1. clean Ru(0001) vs. amorphous SiO2 with 4.1 OH/nm², initial uptake of bis(diethylamino)silane after the inhibitor aniline (100 Pa; a layer with a one-molecule gap in each cell wherever it stays), at 10 Pa precursor: transition-state theory on r²SCAN+rVV10 (no better than guessing on published processes) (remark: this method missed its lab check on sticking probabilities; first steps on ideal surfaces, not a film's selectivity; one patch of a glass that a learned potential made; the reference surface relaxed to a lower form; the slab has a lower form; this approach missed its lab check on selectivity; uptake on Ru(0001) is rough) orders of magnitude by which uptake on Ru(0001) is faster than on SiO2 at 150 °C 0.3, orders of magnitude by which uptake on Ru(0001) is faster than on SiO2 at 250 °C 1.5, orders of magnitude by which uptake on Ru(0001) is faster than on SiO2 at 350 °C 2.6